DFT results

Si3As3N(0001) [P6_3/m, no. 176], film 7.7 angstroms in thickness / PBEsol+D3(BJ) / E_vac − E_VBM 4.72 eV
ordered PbTe0.5S0.5(11-20) [R-3m, no. 166], film 6.5 angstroms in thickness / GGA-PBE (remark: doubtful: it includes the strain energy of another functional's geometry) / surface energy 0.44 J m⁻²
delta-Pd2Al3 [P-3m1], neutral Al-on-Pd antisite, 30-atom cell, Pd-rich / r2SCAN meta-GGA (remark: doubtful: it includes the strain energy of another functional's geometry) / formation enthalpy 3.43 eV
SiGe5P6, sheet / GGA-PBE / average nearest-neighbor distance ⟨dNN⟩ 2.341 Å / vertical distance between the top and bottom atoms 4.904 Å / lattice parameter along the a axis 3.630 Å / b 21.33 Å / average distance from Ge to its 4 nearest neighbors 2.394 Å / average distance from Si to its 4 nearest neighbors 2.326 Å
tungsten molybdenum silicide W2MoSi6 [C2/m, no. 12], (100) surface, film 7.8 angstroms in thickness / GGA-PBEsol / surface energy 2.70 J m⁻²
La2GeBr2 [R-3m, no. 166], atomically thin sheet, 3-layer stack / rev-vdW-DF2 / E_vac − E_VBM 4.88 eV
BiSb3Se2Te4 [Cm] / MACE-MPA-0+D3(BJ) (machine-learned potential) / arithmetic mean of the Voigt and Reuss shear moduli 17.81 GPa / VRH-averaged elastic modulus E 45.44 GPa / Poisson's ratio (Hill) 0.276
W-Cu-Al compound WCuAl4 [Cmme, no. 67], Fe_Cu, 1 of 6 replaced / GGA-PBEsol / substitution energy E_sub -0.63 eV
TaMoS2Se2 [P3m1, no. 156] / PBE+D3(BJ) / lattice parameter along the a axis 3.291 Å / c lattice constant 12.35 Å
scandium indium nitride Sc5In2N7 [C2/m, no. 12], Va_N (q = 0) (next to 1 In and 5 Sc), 42-atom cell, chemical potentials of the pure elements / r2SCAN meta-GGA / formation enthalpy 3.45 eV
PtAgCuZn [Pmm2], (110) surface, 8.9 Å film / optB88-vdW / density of electronic states g(E) within roughly 0.2 eV on either side of the Fermi level 0.366 states/eV per atom
ordered PbS0.5Se0.5(11-20) [R-3m, no. 166], film 8.6 angstroms in thickness / GGA-PBEsol (remark: doubtful: it includes the strain energy of another functional's geometry) / surface energy 0.37 J m⁻²
magnesium oxide MgO [Fm-3m, no. 225], (110) surface, film 4.5 angstroms in thickness / GGA-PBEsol / surface energy 2.45 J m⁻² [experiment: MgO (Fm-3m): surface energy 1.2 J/m² (experimental)]
titanium molybdenum sulfide TiMoS4 [P-6m2, no. 187] / PBE+D3(BJ) (remark: doubtful) / density of electronic states g(E) within roughly 0.4 eV on either side of the Fermi level 0.212 states/eV per atom
InGaNAs [P3m1, no. 156], Va_N (q = 0), 36-atom cell, chemical potentials of the pure elements / GGA-PBEsol / formation enthalpy -2.48 eV
SiS2, (110) surface slab, approximately 10 Å thick, with Te on the outermost S sites / HSE06@PBE / calculated smallest direct gap 2.549 eV
CuPt-ordered GaAlAs2 [R3m], (11-20) surface, 14.0 Å film / GGA-PBEsol / E_vac − E_VBM 5.13 eV
HfVS4 [P2/m] / GGA-PBE / density of electronic states g(E) within roughly 0.2 eV on either side of the Fermi level 0.460 states/eV per atom / spin polarization near EF 88.85 % / max. atomic spin moment ms 1.147 μ_B
niobium manganese germanide NbMnGe4, (100) surface slab, t_film ≈ 8 Å, surface ∥ parent {001}_tet, Pb replacing the outermost Ge / WC / magnetic moment per atom 0.36 μ_B/atom
FeTeS [Pmn2_1, no. 31] / GGA-PBE / calculated bandgap energy 0.37 eV
magnesium scandium aluminum oxide MgScAlO4 [R3m, no. 160], (11-20) surface, film 8.2 angstroms in thickness / r2SCAN meta-GGA / calculated smallest direct gap 4.297 eV
Ga3Al2P2As3 [R3m], neutral Ga-on-P antisite (next to 4 Al), 30-atom cell, from the pure elements / r2SCAN meta-GGA (remark: doubtful: it includes the strain energy of another functional's geometry) / formation enthalpy 3.59 eV
In2TeS [P3m1] / r²SCAN+D3(BJ)-ATM / elastic stiffness coefficient c44 8.27 GPa
TaW [Cmmm], (100) surface, 11.1 Å film / EAM (force field) / surface energy 2.65 J m⁻²
Ta2NbCo3Ge2Si [Amm2, no. 38] / GGA-PBE / magnetic moment per atom 0.15 μ_B/atom
titanium niobium nitride Ti2NbN3 [I4/mmm, no. 139], (001) surface, film 19.2 angstroms in thickness / DFT-LDA / density of electronic states g(E) within roughly 0.2 eV on either side of the Fermi level 0.425 states/eV per atom
ordered In2.5Al0.5NSb2 [Pm, no. 6] / PET-OMAD-S (machine-learned potential) / Debye temperature ΘD from the average sound velocity 209.3 K
molybdenum chromium nitride Mo3CrN4 [P-3m1, no. 164], (10-10) surface, film 9.8 angstroms in thickness / GGA-PBE (remark: doubtful) / density of electronic states g(E) within roughly 0.2 eV on either side of the Fermi level 0.592 states/eV per atom
scandium tantalum oxide ScTaO4 [Cmmm, no. 65], (100) surface, film 10.1 angstroms in thickness / GGA-PBE / E_vac − E_VBM 6.31 eV
lutetium iron gallium oxide LuFeGaO4 [Cm, no. 8] / vdW-DF / average volume per atom 13.0 Å3/atom
TaNbMo2Al12 [Pmmm], neutral Al vacancy (site 2 of 6), 32-atom cell / GGA-PBEsol / density of electronic states g(E) within roughly 0.4 eV on either side of the Fermi level 0.341 states/eV per atom
Heusler TiAlRu2 / r2SCAN meta-GGA (remark: doubtful: the average over energy may be far from the value at the Fermi level itself, and can even change the other way) / density of electronic states g(E) within roughly 0.4 eV on either side of the Fermi level 0.699 states/eV per atom